Simulation summary

[PBE] YCoSi (#62): volume = 16.7 Å3/atom
[PBEsol] Pd: c44 = 74.40 GPa, Poisson's ratio from the Hill-averaged bulk and shear moduli = 0.382, speed of sound (longitudinal, polycrystalline) = 4.747 km s⁻¹, shear sound speed (polycrystalline) = 2.076 km s⁻¹, θD from elastic constants = 286.0 K [measured: C44 = 71.7 GPa (single crystal), Poisson's ratio = 0.39 (fcc), longitudinal speed of sound = 4372 m/s (polycrystal, 293 K), transverse speed of sound = 1900 m/s, or 1.9 km/s (fcc), Debye temperature = 274 K (low-temperature value)]
[PBE] Sr2RuNbO6 (#123), +1% [110] uniaxial strain: volume = 13.0 Å3/atom
[HSE06] FeTeS (#31), shear strain of +4.5% between the [001] and [100] directions: calculated band gap = 1.38 eV
[rev-vdW-DF2] ScNbSe2Te2 (#187): near-Fermi-level density of states (DOS, window half-width ≈ 0.2 eV) = 1.006 states/eV per atom
[PET-OMat-S (machine-learned potential)] CaPt5 (#191), (11-20) in-plane biaxial strain of +1%: E_strain = 3.080 meV per atom, average in-plane normal stress (+ tensile, − compressive) = 2.671 GPa
[PET-OMat-S (machine-learned potential)] L10 FePd: relative energy E_rel (reference: P3m1 structure) = -63.38 meV per atom
[PBE] LaMn3In6 (#11): volume = 22.5 Å3/atom
[MACE-MPA-0 (machine-learned potential)] Ti3VO8 (#65), (001) in-plane biaxial strain of +2.4%: volume = 11.0 Å3/atom
[MACE-MPA-0 (machine-learned potential)] Ti2AgZn (P4/mmm) (remark: without LO-TO splitting): highest-frequency Γ mode without LO–TO splitting = 232 cm^-1
[PET-OMat-S (machine-learned potential)] B1 AgCl, +2% biaxial (001) strain at constant perpendicular cell length: E_strain = 4.411 meV per atom, average in-plane normal stress (+ tensile, − compressive) = 1.519 GPa
[revPBE] B6N5P (#146), (0001) in-plane biaxial strain of -2.4%: calculated band gap = 3.39 eV